Computed values

| formula | symmetry | system | theory | remark | result |
|---|---|---|---|---|---|
| CsKNa2Te2 | P4mm | As substituting for Te (site 2 of 2), 1 in 8 | DFT (r2SCAN) | - | net spin magnetization integrated over the cell 1 Bohr magnetons; highest spin magnetic moment among all atomic sites 0.340 Bohr magnetons |
| ZrTiSe4 | P2/m | Mo substituting for Zr, 1 in 4 | HSE12s | - | net spin magnetization integrated over the cell 2.522 Bohr magnetons; highest spin magnetic moment among all atomic sites 2.055 Bohr magnetons |
| orthorhombic Cu2ZnSiS4 | - | W_{Si}, 1 of 4 replaced | DFT (PBEsol) | - | net spin magnetization integrated over the cell 2 Bohr magnetons |
| Rb2CN2 | No. 12 | Al_{C}, 1 of 7 replaced | DFT (r2SCAN) | - | net spin magnetization integrated over the cell 1 Bohr magnetons; highest spin magnetic moment among all atomic sites 0.386 Bohr magnetons |
| K2NiF4-type Ca2SiO4 | No. 139 | Ru_{Ca}, 1 of 10 replaced | DFT (PBEsol) | - | net spin magnetization integrated over the cell 4 Bohr magnetons; highest spin magnetic moment among all atomic sites 2.318 Bohr magnetons |
| SiC | No. 156 | Cu_{Si} (site 5 of 5), 1 of 35 replaced | DFT (r2SCAN) | - | net spin magnetization integrated over the cell 3 Bohr magnetons; highest spin magnetic moment among all atomic sites 0.589 Bohr magnetons |
| ordered In0.75Al0.25N | No. 156 | Sn_{Al} (site 2 of 2), 25% Sn-doped | DFT (r2SCAN) | doubtful | net spin magnetization integrated over the cell 0.115 Bohr magnetons; highest spin magnetic moment among all atomic sites 0.024 Bohr magnetons |
| B20 RuGe | - | Cl_{Ge}, 12.5% Cl-doped | DFT (r2SCAN) | - | net spin magnetization integrated over the cell 1 Bohr magnetons; highest spin magnetic moment among all atomic sites 0.202 Bohr magnetons |